Calculated properties

a mean-field microkinetic model on RPBE//rev-vdW-DF2 (worse than guessing on published processes) gives thermal ALD of NbSi2 on Si-terminated NbSi2(10-12) from Nb(CH3)3Cl2, then SiH4, then H2 (doses: 10 Pa for 2 s then 100 Pa for 10 s then 100 Pa for 10 s, with 5 s purges) (remark: this model missed its lab check; the model has no sink for the precursor's carbon, so any that stays limits growth; some by-products' volatility is assumed; saturation is unsure, as dense layers rebuild the surface; no growth of NbSi2; that may be false, as this functional puts deposition too far uphill) a net Nb loading per cycle at T = 400 °C of 0.00 atoms/nm² and a net Si loading per cycle at T = 400 °C of 0.00 atoms/nm².

PBE0-D3(BJ)//ωB97X-D3(BJ) predicts that the gas-phase ion-pair formation e⁻ + GeCl3(OSiMe3) → GeCl2(OSiMe3)⁺ + Cl⁻ + e⁻ (remark: not checked against measurements) has a reaction threshold energy from thermochemistry at 0 K of 8.07 eV.